{"compound": "TlAgSO4", "space_group": "P63", "method": "r2SCAN shifted to the HSE06 gap", "direct optical absorption onset E_onset at 1 μm⁻¹ [eV]": 5.06, "calculated absorption edge offset above Eg [eV]": 0.31, "direct optical absorption onset E_onset at 10 μm⁻¹ [eV]": 5.56, "direct contribution to the absorption coefficient at 589 nm [per μm]": 0.00, "ideal solar conversion efficiency of a 0.5 micron thick PV cell without phonon-assisted absorption [%]": 0.0}
{"compound": "Sc6C2Se3S", "space_group": "C2/m", "method": "r2SCAN meta-GGA", "ε2 at 0.5 eV excluding the intraband (Drude) term": 2.3, "ε2 at 0.75 eV excluding the intraband (Drude) term": 0.76, "ε2 at 1 eV excluding the intraband (Drude) term": 0.76, "ε2 at 1.25 eV excluding the intraband (Drude) term": 1.1, "ε2 at 1.5 eV excluding the intraband (Drude) term": 1.2, "ε2 at 2 eV excluding the intraband (Drude) term": 3.6}
{"compound": "LaHfAs2", "space_group": "R-3m", "method": "r2SCAN meta-GGA", "ħω_p [eV]": 4.44, "Fermi velocity vF (rms) [×10⁵ m/s]": 6.74, "figure of merit ρ0λ [×10⁻¹⁶ Ω m²]": 17.5, "minimum plasma frequency [eV]": 4.35, "ħω_p (max) [eV]": 4.49, "product of resistivity and electron mean free path along the most favourable axis [×10⁻¹⁶ Ω m²]": 17.2}
{"compound": "BaBi(BF4)F6", "space_group": "Pnma", "method": "r2SCAN meta-GGA", "ΔE_hull [meV per atom]": 0.0, "cohesive energy Ec [eV atom⁻¹]": 4.42, "calculated density [g/cm³]": 4.22, "formation energy with SOC [eV atom⁻¹]": -2.894}
{"compound": "La2Ag2O2TeS", "space_group": "P4mm", "method": "r2SCAN meta-GGA", "bulk modulus [GPa]": 73}
{"compound": "Er5S7", "space_group": "C2/m", "method": "r2SCAN meta-GGA", "stiffness coefficient c44 [GPa]": 28.4, "stiffness coefficient c55 [GPa]": 44.2, "stiffness coefficient c66 [GPa]": 62.8, "stiffness coefficient c15 [GPa]": -6.8, "stiffness coefficient c25 [GPa]": -2.3, "stiffness coefficient c35 [GPa]": 1.4}
{"compound": "Pd7AuGa2", "space_group": "I4/mmm", "method": "r2SCAN meta-GGA", "⟨ε2^inter⟩ (800–2500 nm)": 30}
{"compound": "Ti2MnAl", "space_group": "P4/mmm", "method": "r2SCAN meta-GGA", "atomic volume [Å3/atom]": 14}
{"compound": "CoNi3Si2", "space_group": "Ibam", "method": "r2SCAN meta-GGA", "ε2 at 3 eV excluding the intraband (Drude) term": 13, "ε2 at 5 eV excluding the intraband (Drude) term": 11}
{"compound": "K3CeBi3S8", "space_group": "R-3m", "method": "r2SCAN+rVV10", "calculated spin-orbit-corrected direct band-gap energy [eV]": 1.16}
{"compound": "Sc4BBr6", "space_group": "Pbam", "method": "r2SCAN+rVV10", "atomic volume [Å3/atom]": 26}
{"compound": "C6H11Cl5OZr", "space_group": "P-1", "method": "r2SCAN+rVV10", "ΔEf [eV atom⁻¹]": -0.7}
{"compound": "TaNiS5", "space_group": "Cmcm", "method": "r2SCAN+rVV10", "net magnetization [μB/atom]": 0.0}
{"compound": "Ti6CoNi", "space_group": "I4/mmm", "method": "r2SCAN meta-GGA", "ħω_p [eV]": 2.45, "Fermi velocity vF (rms) [×10⁵ m/s]": 2.02, "figure of merit ρ0λ [×10⁻¹⁶ Ω m²]": 18.3, "minimum plasma frequency [eV]": 2.12, "ħω_p (max) [eV]": 2.60, "product of resistivity and electron mean free path along the most favourable axis [×10⁻¹⁶ Ω m²]": 16.2}
{"compound": "VSe", "space_group": "P63/mmc", "method": "r2SCAN meta-GGA", "electron effective mass m* [m₀]": 1.60}
{"compound": "MnRh4AgGa2", "space_group": "P4/mmm", "method": "r2SCAN + spin-orbit coupling", "magnetic anisotropy constant K [MJ/m³]": 0.24, "anisotropy energy E_ani [meV per magnetic atom]": 0.17}